| crystal | system | method | remark | result |
|---|---|---|---|---|
| fluorinated beta-Ga2O3(010), 11.6 F/nm² | ligand transfer F* + BCl3 → Cl* + BFCl2, which hands Cl to a top Ga atom (originally bonded to 3 F and 2 O; already with 1 Cl in place of as many F), in-plane supercell area: 1.37 nm2 | r2SCAN+rVV10 | the ligand ends on another atom; the surface is metastable, as it has a lower form | zero-point energy correction to the reaction energy, from separated reactants to separated products 0.02 eV |
| NH2/NH-terminated β-Si3N4(0001) (6.0 NH2/nm², 6.0 NH/nm²) | etch step (*N)2(*NH)Zr(NH2) + HCl(g) → (*N)2(*NH)ZrCl + NH3(g) (HCl replacing NH2; Zr in place of the reacting Si atom; the site also has a dative bond to *NH), lateral cell size: 1.50 nm² | r2SCAN+rVV10 | - | zero-point energy correction to the reaction energy from separated reactants to separated products 0.12 eV |
| otherwise hydrogen-covered (0001) face of 4H-SiC with bilayer steps | reaction CH3* + H* → CH4(g) (recombinative desorption) at an atom of a step's edge and the lower terrace's nearest (C-CH3 and Si-H), 2.62 nm² simulation cell | r2SCAN+rVV10 | a state with two lone dangling bonds may have a lower, spin-polarized form | change in zero-point energy on reaction to the separated products -0.11 eV |
| bare (111) face of CoSi2 whose outermost trilayer is Si–Co–Si | etch step ClF3(g) → Cl (on 1 Co and 1 Si) + 3 F (each on 1 Si) (ClF3 breaking its Cl-F bond), in-plane supercell area: 1.10 nm2 | r2SCAN+rVV10 | other bonds change too | ZPE(product) − ZPE(separated reactants) 0.03 eV |
| m-HfO2(-111), clean surface | ligand transfer O* + CCl4 → O-CCl3* + Cl*, which hands Cl to a top Hf atom (originally bonded to 6 O), in-plane supercell area: 1.31 nm2 | r2SCAN+rVV10 | the ligand ends on another atom | ZPE(product) − ZPE(separated reactants) 0.05 eV |
| Si(111), with one H on each top Si atom | etch step Cl(g) → Cl (on the site's own Si), with none of the surface's bonds parted (the first reaction of Cl• near the Si-Si back bond of (*Si)3SiCl), 1.15 nm² cell | r2SCAN+rVV10 | its electronic state is in doubt; without the halogen atom's spin-orbit coupling | ZPE(product) − ZPE(separated reactants) 0.01 eV |
| AlN(10-10), outermost Al atoms each bonded to one OH, outermost N atoms each bonded to one H | reaction O-H* + HfCl4 → O-HfCl3* + HCl (first ligand exchange), 0.93 nm² simulation cell | r2SCAN+rVV10 | other bonds change too | zero-point energy correction to the reaction energy from the separated reactants to the separated products -0.12 eV |
| otherwise clean Si(001)-2×1 with one P atom in the nearest like top site not bonded to the site | reaction SiH2Cl* → SiH2* + Cl* (decomposition of an adsorbed fragment; the group's Cl moves to a surface Si atom that is three or more bonds from its site, and its Si atom bonds to a surface Si atom that is two bonds from its site) at the two atoms of one dimer (Si-SiH2Cl and Si-Cl), 2.36 nm² simulation cell | r2SCAN+rVV10 | a state with two lone dangling bonds may have a lower, spin-polarized form; its electronic state is in doubt | ΔZPE of reaction 0.00 eV |
| hydroxylated tetragonal SrTiO3(001), SrO-ended, with 3.3 OH that bridge two Sr and 3.3 lattice OH per nm² | etch step *Sr + *OH + HCl(g) → *Sr-Cl + H2O(g) (HCl turning OH into H2O, with its Cl going to Sr), in-plane supercell area: 1.21 nm2 | r2SCAN+rVV10 | the surface is metastable, as it has a lower form | zero-point energy correction to the reaction energy, from separated reactants to separated products 0.06 eV |
| Ti(0001) with its terrace covered by 0.8 F per nm² | etch step *TiF2 + *F → TiF3(g) (the Ti is an adatom, and takes F from the terrace), in-plane supercell area: 1.19 nm2 | r2SCAN+rVV10 | r2SCAN+rVV10's magnetism here may be an artefact; the open-shell product is less sure | zero-point vibrational energy correction to the reaction energy, final state the separated products -0.05 eV |
| clean (111) surface of Rh | reaction InMe3 → InMe2* + Me* (dissociative adsorption), 0.99 nm² simulation cell | r2SCAN+rVV10 | r2SCAN+rVV10's magnetism here may be an artefact | ZPE contribution to the overall reaction energy, from the separated reactants to the product -0.04 eV |
| rebonded SB step model of otherwise clean Si(001)-(2 × 1) | reaction Br* + H* → HBr(g) (recombinative desorption) at two neighbouring rebonded atoms at a step's foot (Ge-Br and Ge-H), 4.73 nm² simulation cell | r2SCAN+rVV10 | a structure isn't fully relaxed; the steps were kept buckled, though a level form with spins is lower in some methods | change in zero-point energy on reaction to the separated products -0.08 eV |
| clean (110) surface of Mo | reaction AlMe2(OiPr) → AlMe(OiPr)* + Me* (dissociative adsorption), 1.12 nm² simulation cell | r2SCAN+rVV10 | - | ZPE contribution to the overall reaction energy, from the separated reactants to the product -0.06 eV |
| 2×1 reconstruction of the clean Ge(001) surface | reaction SiH2(g) → SiH2* (addition to dangling bonds; the Si atom bridges the two sites) at the two atoms of one dimer (bare Ge and bare Ge), 2.56 nm² simulation cell | r2SCAN+rVV10 | a structure isn't fully relaxed | ZPE contribution to the overall reaction energy, from the separated reactants to the product 0.15 eV |
| Au(111) with its terrace covered by 0.9 Br per nm² | etch step *AuBr + *Br → AuBr2(g) (the Au is an adatom, and takes Br from the terrace), in-plane supercell area: 1.16 nm2 | r2SCAN+rVV10 | the open-shell product is less sure | zero-point vibrational energy correction to the reaction energy, final state the separated products -0.02 eV |
| amorphous-phase InGaZnO4 | reaction Ga-O + HF → Ga-F + H-O of one molecule with one Ga-O bond, attack at Ga 5-fold coordinated by O, leaving O linked to 2 Ga and 1 Zn at 96° and 149° to the reacting bond, one 1.89 Å bond chosen for low product energy | r2SCAN+rVV10 | a learned potential made the glass; other bonds change too; the molecule falls apart with no barrier; the attacked bond doesn't fully break | ΔZPE of reaction (vs. free molecule + bare glass) 0.10 eV |
| organosilicate glass (SiCOH) with CH2 as a quarter of its bridges (modelled as Si32C16O48H32) | reaction Si-O + NH3 → Si-NH2 + H-O of one molecule with one Si-O bond, at one 1.64 Å bond picked as typical, with the attacked Si bonded to 2 O and 2 C, and the leaving O to 2 Si at an angle of 131° to the bond | r2SCAN+rVV10 | the glass is a bond-switching model; other bonds change too | ΔZPE of reaction (vs. free molecule + bare glass) 0.12 eV |
| clean (110) surface of W | reaction W(CO)6 → W(CO)5* + CO* (dissociative adsorption), 1.13 nm² simulation cell | r2SCAN+rVV10 | - | ZPE contribution to the overall reaction energy, from the separated reactants to the product -0.10 eV |
| adsorbate-free Ru(10-10) | etch step HCl(g) → Cl (on 2 Ru) + H (on 3 Ru) (HCl breaking its H-Cl bond), in-plane supercell area: 0.92 nm2 | r2SCAN+rVV10 | its electronic state is in doubt; r2SCAN+rVV10's magnetism here may be an artefact | ZPE(product) − ZPE(separated reactants) 0.00 eV |
| hydrogen-covered silicon (001) 2×1 surface | reaction Cl(g) + H* → HCl(g) (abstraction by a radical) at a surface Ge atom next to Si, 2.36 nm² simulation cell | r2SCAN+rVV10 | - | zero-point energy correction to the reaction energy from the separated reactants to the separated products -0.02 eV |
| adsorbate-free GaN(10-10) | etch step *GaF + HF(g) → *GaF-F + H (on 1 N) (HF splitting its H-F bond; once the site has reacted with 1 HF), lateral cell size: 0.99 nm² | r2SCAN+rVV10 | other bonds change too | ZPE(product) − ZPE(separated reactants) 0.11 eV |
| α-cristobalite SiO2(101) surface with 4.9 single silanols/nm² | etch step (*O)Si(CH3)3 + HF(g) + NH3(g) → *OH + NH3(g) + SiF(CH3)3(g) (HF breaking the last Si-O back bond, with NH3 as the proton's relay), lateral cell size: 1.63 nm² | r2SCAN+rVV10 | other bonds change too | zero-point energy correction to the reaction energy from separated reactants to separated products 0.08 eV |
| amorphous Al2SiO5 | reaction Al-O + H2O → Al-OH + H-O of one molecule with one Al-O bond, at one 1.92 Å bond picked for a low transition state, with the attacked Al bonded to 5 O, and the leaving O to 3 Al at angles of 124° and 127° to the bond | r2SCAN+rVV10 | a learned potential made the glass; other bonds change too | ΔZPE of reaction (vs. free molecule + bare glass) 0.15 eV |
| bare α-Al2O3(0001) | reaction AlMe3 → AlMe2* + Me* (dissociative adsorption), computational cell spanning 1.37 nm^2 | r2SCAN+rVV10 | the path is probably at a poor site | zero-point correction to the reaction energy (from the separated reactants to the product) 0.07 eV |
| Nb(110) with its terrace covered by 4.9 Cl per nm² | etch step *NbO + *Cl → NbOCl(g) (the Nb is an adatom, and takes Cl from the terrace), in-plane supercell area: 1.23 nm2 | r2SCAN+rVV10 | the open-shell product is less sure | zero-point vibrational energy correction to the reaction energy, final state the separated products -0.04 eV |
| hydrogenated amorphous silicon nitride (a-SiN:H, 20 at.% H, Si44N62H26 supercell) | reaction Si-N + HF → Si-F + H-N of one molecule with one Si-N bond, single 1.78 Å bond chosen for low ETS, 4 N around the attacked Si, 1 H and 2 Si around the leaving N, whose other bonds make 112° and 133° with this one | r2SCAN+rVV10 | the glass is a bond-switching model; the attacked bond doesn't fully break | ΔZPE of reaction (vs. free molecule + bare glass) 0.15 eV |
| bare (10-10) surface of wurtzite ZnO | reaction Hf(NEtMe)4 → Hf(NEtMe)3* + NEtMe* (dissociative adsorption), 1.34 nm² simulation cell | r2SCAN+rVV10 | charge probably enters the slab's conduction band, so it's sensitive to the k-mesh and method; other bonds change too | ZPE contribution to the overall reaction energy, from the separated reactants to the product -0.05 eV |
| H-covered GaP(001)-2×2 | reaction H(g) + H* → H2(g) (abstraction by a radical) at a surface P atom, one H on each dimer, 1.18 nm² cell | r2SCAN+rVV10 | - | zero-point energy correction to the reaction energy from the separated reactants to the separated products 0.04 eV |
| amorphous ZrO$_{2}$ network | reaction Zr-O + HCl → Zr-Cl + H-O of one molecule with one Zr-O bond, at one 1.94 Å bond selected for low transition-state and product energies, attacked Zr coordinated by 6 O, leaving O by 2 Zr, Zr–O–Zr angle 150° | r2SCAN+rVV10 | a learned potential made the glass; other bonds change too; the molecule falls apart with no barrier; includes a lasting rearrangement of the glass | ΔZPE of reaction (vs. free molecule + bare glass) 0.17 eV |
| bare Ir(111) | reaction AlHMe2 → AlMe2* + H* (dissociative adsorption), 1.02 nm² cell | r2SCAN+rVV10 | other bonds change too | ZPE contribution to the overall reaction energy, from the separated reactants to the product 0.09 eV |
| silicon-rich amorphous SiN:H containing 13 at.% hydrogen (modeled as Si52N56H16) | reaction Si-N + H2O → Si-OH + H-N of one molecule with one Si-N bond, scission of a representative 1.71 Å bond, with 4 N around the attacked silicon and 3 Si around the leaving nitrogen, whose other bonds lie 105° and 117° from it | r2SCAN+rVV10 | the glass is a bond-switching model; other bonds change too; the attacked bond doesn't fully break | ΔZPE of reaction (vs. free molecule + bare glass) 0.15 eV |
| otherwise clean germanium(001)-2×1 with one antimony atom bonded to the first atom as its dimer partner | reaction Cl* + H* → HCl(g) (recombinative desorption) at neighbouring atoms of two dimers in one row (Ge-Cl and Ge-H), 2.56 nm² simulation cell | r2SCAN+rVV10 | - | change in zero-point energy on reaction to the separated products -0.06 eV |